Compound	System	Functional	Remark	Φ$_{bare}$ [eV]
clean aluminum (111) surface	ordered monolayer of the carboxylic acid C19H38O2 (R-COOH → RCOO* + ½ H2, R = octadecyl), 4.15 molecules per nm², 2 per cell	rev-vdW-DF2	not checked against measurements	4.25
bare Pt(111)	ordered monolayer of the sulfonic acid C8H18O3S (R-SO3H → RSO3* + ½ H2, R = octyl), 3.75 molecules per nm², 1 per cell	optB88-vdW on rev-vdW-DF2 geometries	not checked against measurements; noisy by about 0.05 eV	6.00
bare Ir(111)	ordered monolayer of the sulfonic acid C12H26O3S (R-SO3H → RSO3* + ½ H2, R = dodecyl), 5.24 molecules per nm², 1 per cell	BEEF-vdW on rev-vdW-DF2 geometries	not checked against measurements	5.72